DFT results

formula; theory; energy to promote an f electron to empty band states (Hubbard-I limit) [eV]
cubic Sm2O3; DFT (PBEsol); 6.6